Computed values

| Compound | Case | Functional | Remark | Result |
|---|---|---|---|---|
| In-Ga-Zn oxide (amorphous, 1:4:1 metal atomic ratio) | Ga atom (neighbours O at 1.77, 1.83, 1.85 and 2.10 Å; nearest metal Ga at 2.79 Å; 2.94 Å from the defect) at an O vacancy (charge +2; the missing O was bonded to 3 Ga; nearest metals Ga at 2.3 Å, Ga at 2.3 Å, Ga at 2.9 Å, Zn at 3.0 Å and Ga at 3.0 Å) | LAK on r2SCAN geometries | such values missed their lab check; a learned potential made the glass; includes a lasting rearrangement of the glass | ⁷¹Ga QCC (C_Q) 35.4 MHz; quadrupole asymmetry parameter η 0.74 |
| amorphous Ga-Zn mixed oxide with a molar Ga-to-Zn ratio of 1:1 | Ga atom (bonded to 4 O; 3.44 Å from the defect) at an O vacancy (charge 0; the missing O was bonded to 2 Ga and 1 Zn; nearest metals Zn at 1.4 Å, Ga at 1.7 Å, Ga at 3.0 Å, Ga at 3.1 Å and Ga at 3.4 Å) | HSE06 on r2SCAN geometries | such values missed their lab check; a learned potential made the glass | ⁷¹Ga QCC (C_Q) 13.9 MHz |
| amorphous Ga-Zn mixed oxide with a molar Ga-to-Zn ratio of 2:1 | Ga atom (bonded to 4 O; 3.90 Å from the defect) at interstitial H (charge -1; as H on metal; nearest metals Ga at 1.6 Å, Zn at 2.1 Å, Zn at 2.8 Å, Ga at 2.9 Å and Zn at 3.5 Å) | r2SCAN | such values missed their lab check; a learned potential made the glass; usually not the lowest form at this charge; includes a lasting rearrangement of the glass | ⁷¹Ga QCC (C_Q) 33.3 MHz; quadrupole asymmetry parameter η 0.32 |
| amorphous Ga-Zn mixed oxide with a molar Ga-to-Zn ratio of 5:1 | Ga atom (bonded to 4 O; 3.37 Å from the defect) at interstitial H (charge +1; as a hydroxyl; nearest metals Ga at 2.3 Å, Ga at 2.4 Å, Ga at 2.5 Å, Ga at 2.6 Å and Ga at 3.4 Å) | r2SCAN | such values missed their lab check; a learned potential made the glass; includes a lasting rearrangement of the glass | ⁷¹Ga QCC (C_Q) 20.0 MHz; quadrupole asymmetry parameter η 0.51 |